Computed values

Calculations on the reaction [C4H7O2]* + MoO2Cl2 → Cl* + [C4H7O2]MoO2Cl* at a full inhibitor layer of butanoic acid (bound by nPrCOOH → C4H7O2* + ½ H2; 5.6 per nm²) on bare TiN(100) slab (1.78 nm² supercell) with rev-vdW-DF2//r2SCAN+rVV10 (remark: not checked against measurements; from a constrained structure, not a true saddle; the constraint may raise the top) yield an apparent barrier (transition state vs. separated reactants) of 1.40 eV. Calculations on the reaction Cu(hfac)2 → Cu(hfac)* + hfac* (Cu(hfac)2 = bis(hexafluoroacetylacetonato)copper) at a full inhibitor layer of aniline (bound by aniline → C6H6N* + ½ H2; 5.4 per nm²), less one molecule per cell, on bare copper(111) (1.48 nm² supercell) with r2SCAN+rVV10 (remark: not checked against measurements; a lower path may exist; from a constrained structure, not a true saddle; other bonds change too) yield an apparent barrier (transition state vs. separated reactants) of 4.30 eV and an inhibitor-induced shift in transition-state energy (inhibited minus uninhibited surface, each at its best site) of 6.16 eV.